Calculated properties

At the rev-vdW-DF2 level, solid Al(C13H25N2)(Me)2 (C13H25N2 has SMILES CC(=CC(C)=NC(C)(C)C)[N-]C(C)(C)C) (molecular crystal, space group Fdd2, 2 formula units per primitive cell) shows an average Al–N bond length of 1.955 angstrom, an average Al–C bond length of 2.005 angstrom, a shortest C···H contact between neighbouring molecules of 2.76 angstrom, a nearest H–H distance between neighbouring molecules of 2.24 angstrom and a nearest C–C distance between neighbouring molecules of 3.55 angstrom.